Simulation summary

compound, symmetry, case, method, calculated band gap [eV], measured
Co2PtNiSi2, "P-4m2, tetragonal", -, hybrid DFT (HSE06), 0.00, -
TiTa2NiSi4, "Pmm2, orthorhombic", -, BEEF-vdW, 0.00, -
WSe2, P-6m2, at 1 GPa, HSEsol, 1.48, WSe2 (P63/mmc) at ambient pressure: band gap = 1.22 eV (indirect)
SrPbZn2O2S2, P3m1, -2.4% uniaxial strain along [11-20], hybrid DFT (HSE06), 3.33, -